Calculated properties

At the LDA (VWN) level, Nb4W3Mo2 (P-3m1, no. 164) shows a D(E) averaged from about 0.2 eV below to about 0.2 eV above EF of 0.560 states/eV per atom.